First-principles data

## hafnium zirconium oxide (HfZrO4) (Pc), Al-on-Hf substitution paired with a F-on-O substitution, polar orthorhombic phase, Hf and Zr in alternate (001) planes, charge +1, spin 1/2, on the O site with 2 Hf and 1 Zr at a mean 2.11 Å, about C1 symmetry, nucleus: Zr with 7 O at 2.02 to 2.43 Å, 2.43 Å from the atom with the most spin
HSE06 hybrid DFT results
remark: a lower, rearranged state exists; the isotropic part is numerically unsure by about 3 MHz; the isotropic part lacks core polarization
⁹¹Zr isotropic hyperfine coupling constant: 7.68 MHz